Calculated properties

Q: What does HSE06 hybrid DFT give for a manganese interstitial in zinc-blende GeSi (an ordered alloy, charge +1, spin 2, about C3v symmetry, nucleus: Si with 4 Ge at 2.39 to 2.40 Å, 4.61 Å from the atom with the most spin, mean of 6 alike) (remark: the isotropic part lacks core polarization)?
A: The principal ²⁹Si hyperfine value (smallest in size) is -2.16 MHz, the principal ²⁹Si hyperfine value (middle in size) is -2.27 MHz and the principal ²⁹Si hyperfine value (largest in size) is -3.10 MHz.

Task: estimate the HSE06 hybrid DFT result for a fluorine interstitial adjacent to scandium incorporated on the silicon sublattice in 4H-CSi (4H polytype, charge +1, spin 1/2, on the quasi-cubic site of Si, about Cs symmetry, nucleus: Si with 4 C at 1.87 to 1.89 Å, 1.87 Å from the atom with the most spin, mean of 2 alike) (remark: the isotropic part lacks core polarization).
Answer: principal ²⁹Si hyperfine value (smallest in size) 25.7 MHz, principal ²⁹Si hyperfine value (middle in size) 26.7 MHz and principal ²⁹Si hyperfine value (largest in size) 27.5 MHz

Task: estimate the HSE06 hybrid DFT result for substitutional selenium adjacent to substitutional gold in Si (charge 0, spin 1/2, about Cs symmetry, nucleus: Si with 4 Si at 2.36 to 2.37 Å, 5.9 Å from the atom with the most spin, mean of 2 alike) (remark: sensitive to the k-mesh; the isotropic part lacks core polarization).
Answer: principal ²⁹Si hyperfine value (smallest in size) -26.7 MHz, principal ²⁹Si hyperfine value (middle in size) -27.6 MHz and principal ²⁹Si hyperfine value (largest in size) -40.4 MHz

Q: What does HSE06 hybrid DFT give for Ni on Si's site in Si2N2O (Cmc21) (charge -2, spin 1, about C1 symmetry, nucleus: Si with 1 O at 1.64 Å and 3 N at 1.65 to 1.76 Å, 3.16 Å from the atom with the most spin) (remark: the isotropic part lacks core polarization)?
A: The principal ²⁹Si hyperfine value (smallest in size) is 1.75 MHz, the principal ²⁹Si hyperfine value (middle in size) is 1.86 MHz and the principal ²⁹Si hyperfine value (largest in size) is 2.85 MHz.